DFT results

| compound | case | method | remark | result |
|---|---|---|---|---|
| Cu(111) with its terrace covered by 4.6 F per nm² | etch step *CuF + *F → CuF2(g) (the Cu is an adatom, and takes F from the terrace), in-plane supercell area: 0.88 nm2 | rev-vdW-DF2//r2SCAN+rVV10 | not checked against measurements | energy barrier from the start of the reaction path 0.18 eV; E<sub>TS</sub> − E<sub>products</sub>(ads) 0.63 eV |
| amorphous HfO<sub>2</sub> surface bearing 6.7 OH groups per nm² | reaction O-H* + MoCl5 → O-MoCl4* + HCl at a full inhibitor layer of butanethiol (bound by BuSH + OH* → C4H9S* + H2O; 3.3 per nm²), 1.19 nm² surface unit cell, gas-phase pressure of 10 Pa | transition-state theory on optB88-vdW//r2SCAN+rVV10 | not checked against measurements; from a constrained structure, not a true saddle; one patch of a glass that a learned potential made; the products lie above the transition state; with estimated vibrations | base-10 logarithm of the unimolecular rate constant from the adsorbed state in s⁻¹ at 400 °C 1.1 |
| amorphous SiCN:H dielectric whose H atomic fraction is 21% (represented by Si<sub>46</sub>N<sub>32</sub>C<sub>26</sub>H<sub>28</sub>) | one NO molecule, transition state with closest guest–host pair O···H at 1.93 Å, in one cell's bottleneck centred 1.83 Å from the nearest atom of the glass without the guest | r2SCAN+rVV10 | the glass is a bond-switching model; the search can miss sites where the gas takes an electron or reacts; for the intact gas, which may also react with the glass; the gas reacts beyond the saddle | highest harmonic eigenfrequency of the guest with the glass immobilised 1780 cm⁻¹; 2nd highest harmonic eigenfrequency of the guest with the glass immobilised 370 cm⁻¹; harmonic vibrational frequency of the guest's 3rd highest mode with the glass atoms frozen 310 cm⁻¹; ω<sub>harm</sub> of the guest (4th highest mode, fixed host) 160 cm⁻¹; ω<sub>harm</sub> of the guest (5th highest mode, fixed host) 150 cm⁻¹ |
| amorphous In-Zn oxide (In:Zn = 1:1) | metal atom (of those within 4 Å) whose 1s level changes most at interstitial H (charge +1) | r2SCAN ΔSCF | not checked against measurements; a learned potential made the glass; some sites aren't minima in HSE06; some sites include a lasting rearrangement of the glass | 1σ width of the Zn 2p core-level shift (CLS) distribution for the 7 sites where that species is Zn 0.30 eV |
| clean (110) facet of W | reaction MoCl5 → MoCl4* + Cl* at a full inhibitor layer of 1,2,4-triazole (bound by triazole → C2H3N3*; 2.7 per nm²), less one molecule per cell,, 1.48 nm² surface unit cell, gas-phase pressure of 10 Pa | transition-state theory on optB88-vdW//r2SCAN+rVV10 | not checked against measurements; the product can fall back, so it assumes a further step that takes 1 s; with estimated vibrations | base-10 logarithm of the per-site net rate in s⁻¹ at 250 °C, assuming no competing reactions -0.9; base-10 logarithm of the per-site net rate in s⁻¹ at 400 °C, assuming no competing reactions -0.5; base-10 logarithm of the per-site net rate in s⁻¹ at 550 °C, assuming no competing reactions -0.2 |
| reaction Ir(MeCp)(cod)* → Ir(cyclo[C(CH2)CHCHCHCH])(cod)* + H* on Ir(211) | cod: 1,5-cyclooctadiene | optB88-vdW//rev-vdW-DF2 | the same calculation in rev-vdW-DF2 missed its lab check | forward barrier E<sub>a</sub>,fwd, referenced to the adsorbed reactant 0.66 eV; apparent activation energy relative to the gas-phase reactant -3.58 eV |
| Si(OEt)4 adsorbed on α-cristobalite SiO2(101) with 2.4 OSiMe3 and 2.4 OH per nm² | intact molecule, surface coverage 0.61 nm^-2 | r2SCAN+rVV10 | not checked against measurements; one of several forms of this termination | E<sub>ads</sub> (negative for stable adsorption) -0.91 eV |
| neutral S atom interacting with a neutral Y atom in vacuum | lowest electronic state found, unrestricted calculation | scalar-relativistic r2SCAN | - | net number of unpaired electrons at 1.8 Å 1; net number of unpaired electrons at 2 Å 1 |
| splitting of surface-bound PF into adsorbed fluorine and phosphorus atoms on Si-terminated NiSi<sub>2</sub>(111) | - | harmonic transition-state theory on optB88-vdW//rev-vdW-DF2 | the same calculation in rev-vdW-DF2 missed its lab check on barriers | 200 °C forward rate constant, log10(k/s⁻¹) 8.8; 300 °C forward rate constant, log10(k/s⁻¹) 9.5; 400 °C forward rate constant, log10(k/s⁻¹) 10.0; base-10 logarithm of the per-site reverse rate constant in s⁻¹ at 300 °C and unit coverages -6.7 |
| cubic boron nitride | oxygen substitutional on nitrogen (ON), overall spin moment 0 μB when the defect charge is +1, 1 μB when it is 0 | DD-r2SCAN | one charge is never the lowest (negative U); from an extrapolated curve; such barriers missed their lab check, and real ones can be far lower | electron capture barrier E<sub>b</sub> (classical, CCD, initial charge state q = +1) 0.02 eV; Marcus barrier height for electron trapping at the defect with charge +1 0.02 eV |
| CC(O)CHC(C)O* dissociation into CHC(C)O* and CCO* on Rh(211) | - | optB88-vdW//rev-vdW-DF2 | not checked against measurements | surface reaction energy ΔE, each adsorbate in its own cell 0.11 eV |
| amorphous Al2O3 with 7.2 OH per nm² | reaction O-[C3H9Si]* + Hf(NMe2)4 → O-Hf(NMe2)3* + [C3H9Si]NMe2 (Hf(NMe2)4 = tetrakis(dimethylamido)hafnium) at a full inhibitor layer of (dimethylamino)trimethylsilane (bound by SiMe3(NMe2) + H* → SiC3H9* + C2H7N; 2.7 per nm²), less one molecule per cell,, 1.11 nm² cell | ωB97M-V//r2SCAN+rVV10 | not checked against measurements; one patch of a glass that a learned potential made; the slab has a lower form | saddle-point energy relative to the isolated reactants -0.17 eV; ΔE‡ (from the adsorbed state) 1.00 eV; energy change of reaction from isolated reactants to adsorbed products -0.99 eV; energy of the separated products relative to the separated reactants -0.51 eV |